When an O atom (bonded to 2 Ga and 2 Zn at 1.96 to 2.09 Å) in amorphous InGaZnO4 (a-InGaZnO4) (undefected host, quenched structure no. 6) is calculated with r²SCAN (remark: such values missed their lab check; a learned potential made the glass), the C_Q(¹⁷O) is 4.00 MHz and the electric field gradient asymmetry parameter is 0.41.

We ran HSE06 on r2SCAN geometries on an O atom (bonded to 1 In and 2 Ga; to 2 In and 2 Ga without the defect; 3.51 Å from the defect) at an O vacancy holding one H (charge +1; as H on metal; the missing O was bonded to 3 In and 1 Ga; nearest metals Ga at 1.8 Å, In at 2.3 Å, In at 2.4 Å, Ga at 3.2 Å and In at 3.3 Å) in amorphous oxide of In and Ga in the atomic ratio 1:1 (remark: such values missed their lab check; a learned potential made the glass) and found that its C_Q(¹⁷O) is 2.97 MHz.

When an O atom (neighbours Zn at 1.93 Å (which has 4 O), Zn at 2.10 Å (4 O), In at 2.13 Å (5 O), In at 2.42 Å (4 O); 3.05 Å from the defect) at an O vacancy holding one H (charge -1; as H on metal; the missing O was bonded to 2 In and 2 Zn; nearest metals In at 1.6 Å, In at 1.9 Å, In at 2.5 Å, Zn at 2.5 Å and Zn at 2.8 Å) in a-InGaZnO (In:Ga:Zn = 5:1:6) is calculated with HSE06 on r2SCAN geometries (remark: such values missed their lab check; a learned potential made the glass; it may ionize in a larger cell; metals trap two of the electrons, and in HSE06 such forms are almost never as stable as charge +1; includes a lasting rearrangement of the glass), the C_Q(¹⁷O) is -2.61 MHz and the electric field gradient asymmetry parameter is 0.69.

When an O atom (bonded to 3 Ga; 3.60 Å from the defect) at interstitial H (charge +1; as a hydroxyl; nearest metals Ga at 2.5 Å, Ga at 2.7 Å, Ga at 2.8 Å, Ga at 2.8 Å and Ga at 2.8 Å) in amorphous Ga2O3 (a-Ga2O3) is calculated with LAK on r2SCAN geometries (remark: such values missed their lab check; a learned potential made the glass), the C_Q(¹⁷O) is 5.78 MHz.

When an O atom (bonded to 4 In at 2.09 to 2.39 Å) in amorphous In-Ga oxide (In:Ga = 3:1) (defect-free, quenched sample 1) is calculated with r2SCAN with semicore states (remark: such values missed their lab check; a learned potential made the glass), the C_Q(¹⁷O) is 3.03 MHz.

We ran HSE06 on r2SCAN geometries on an O atom (bonded to 1 In and 2 Ga at 1.83 to 2.07 Å) in a-InGaZnO (In:Ga:Zn = 3:1:1) (undefected host, quenched structure no. 3) (remark: such values missed their lab check; a learned potential made the glass) and found that its C_Q(¹⁷O) is 4.91 MHz.

We ran HSE06 on r2SCAN geometries on an O atom (bonded to 1 In, 1 Ga and 1 Zn; to 1 In, 1 Ga and 2 Zn without the defect; 2.80 Å from the defect) at interstitial H (charge -1; as H on metal; nearest metals Zn at 1.6 Å, In at 1.9 Å, Ga at 2.8 Å, In at 2.9 Å and In at 2.9 Å) in a-InGaZnO (In:Ga:Zn = 1:2:1) (remark: such values missed their lab check; a learned potential made the glass; usually not the lowest form at this charge) and found that its C_Q(¹⁷O) is 3.19 MHz.

We ran LAK on r2SCAN geometries on an O atom (bonded to 1 In, 1 Ga and 1 Zn; 3.51 Å from the defect) at interstitial H (charge +1; as a hydroxyl; nearest metals Ga at 2.4 Å, Ga at 2.6 Å, In at 2.8 Å, Zn at 3.1 Å and In at 3.3 Å) in a-InGaZnO (In:Ga:Zn = 1:1:2) (remark: such values missed their lab check; a learned potential made the glass) and found that its C_Q(¹⁷O) is 5.17 MHz.

When an O atom (bonded to 1 In and 3 Zn; 2.72 Å from the defect) at an O vacancy holding one H (charge -1; as H on metal; the missing O was bonded to 4 In; nearest metals In at 1.9 Å, In at 2.2 Å, In at 2.3 Å, In at 2.7 Å and Zn at 2.9 Å) in amorphous In-Zn oxide (In:Zn = 1:2) is calculated with LAK on r2SCAN geometries (remark: such values missed their lab check; a learned potential made the glass; it may ionize in a larger cell; metals trap two of the electrons, and in HSE06 such forms are almost never as stable as charge +1), the C_Q(¹⁷O) is 3.79 MHz.

When an O atom (bonded to 3 Zn at 1.86 to 1.92 Å) (the lower in coupling of 2 such) in a-InGaZnO (In:Ga:Zn = 1:3:6) (undefected host, quenched structure no. 1) is calculated with r²SCAN (remark: such values missed their lab check; a learned potential made the glass), the C_Q(¹⁷O) is 3.58 MHz and the electric field gradient asymmetry parameter is 0.23.

When an O atom (bonded to 1 In and 2 Ga; 2.34 Å from the defect) at interstitial H (charge -1; as H on metal; nearest metals In at 1.8 Å, Ga at 1.9 Å, Ga at 3.2 Å, In at 3.3 Å and Ga at 3.7 Å) in amorphous oxide of In and Ga in the atomic ratio 1:2 is calculated with r²SCAN (remark: such values missed their lab check; a learned potential made the glass; usually not the lowest form at this charge; the sign means little, as η is near 1), the C_Q(¹⁷O) is 4.82 MHz and the electric field gradient asymmetry parameter is 0.98.

We ran LAK on r2SCAN geometries on an O atom (bonded to 4 In and 1 Zn; 3.77 Å from the defect) at interstitial H (charge +1; as a hydroxyl; nearest metals In at 2.7 Å, Ga at 2.7 Å, In at 2.7 Å, In at 2.8 Å and In at 2.9 Å) in a-InGaZnO (In:Ga:Zn = 4:1:1) (remark: such values missed their lab check; a learned potential made the glass) and found that its C_Q(¹⁷O) is 0.69 MHz.

When an O atom (bonded to 2 In and 1 Zn at 2.06 to 2.14 Å) in a-InGaZnO (In:Ga:Zn = 4:2:3) (undefected host, quenched structure no. 2) is calculated with r2SCAN with semicore states (remark: such values missed their lab check; a learned potential made the glass), the C_Q(¹⁷O) is 4.68 MHz.

When an O atom (bonded to 1 In, 1 Ga and 1 Zn at 1.79 to 2.09 Å) in a-InGaZnO (In:Ga:Zn = 1:1:4) (undefected host, quenched structure no. 4) is calculated with r2SCAN with semicore states (remark: such values missed their lab check; a learned potential made the glass), the C_Q(¹⁷O) is 4.28 MHz.

When an O atom (bonded to 1 In and 3 Zn at 1.95 to 2.09 Å) in a-InGaZnO (In:Ga:Zn = 3:1:2) (undefected host, quenched structure no. 2) is calculated with r2SCAN with semicore states (remark: such values missed their lab check; a learned potential made the glass), the C_Q(¹⁷O) is 3.25 MHz.

When an O atom (bonded to 1 In, 1 Ga and 2 Zn; 3.74 Å from the defect) at interstitial H (charge -1; as a hydroxyl; nearest metals Ga at 2.4 Å, In at 2.4 Å, Zn at 2.5 Å, Zn at 2.7 Å and In at 3.1 Å) in a-InGaZnO (In:Ga:Zn = 2:2:1) is calculated with LAK on r2SCAN geometries (remark: such values missed their lab check; a learned potential made the glass; metals trap two of the electrons, and in HSE06 such forms are almost never as stable as charge +1; includes a lasting rearrangement of the glass), the C_Q(¹⁷O) is -3.44 MHz.